First-principles data

| formula | symmetry | case | theory | remark | result |
|---|---|---|---|---|---|
| zinc-blende ZnPo | - | hole transport | r2SCAN + SOC | The undoped crystal's own electrons and holes change the coefficient by 10 μV/K or more up to 10¹⁹ per cm³ at 300 K, up to 10¹⁹ at 600 K and up to 10²⁰ at 900 K, and the second set's often at heavier doping and lower temperature too. Those values, of which some even have their sign reversed, hang on the gap, and on giving electrons and holes the same relaxation time. r2SCAN can close a real gap. HSE06 gives these bands no gap | Seebeck coefficient S at T = 300 K and doping concentration 1e+18 cm⁻³ -26 μV K⁻¹; Seebeck coefficient S at T = 300 K and doping concentration 1e+19 cm⁻³ 162 μV K⁻¹; Seebeck coefficient S at T = 300 K and doping concentration 1e+20 cm⁻³ 75 μV K⁻¹ |
| Sr3V2O8 | R-3m | n-type conduction | r2SCAN + SOC | - | Seebeck coefficient S at T = 300 K and doping concentration 1e+18 cm⁻³ -694 μV K⁻¹; Seebeck coefficient S at T = 300 K and doping concentration 1e+19 cm⁻³ -496 μV K⁻¹; Seebeck coefficient S at T = 300 K and doping concentration 1e+20 cm⁻³ -300 μV K⁻¹; Seebeck coefficient S at T = 300 K and doping concentration 1e+21 cm⁻³ -118 μV K⁻¹ |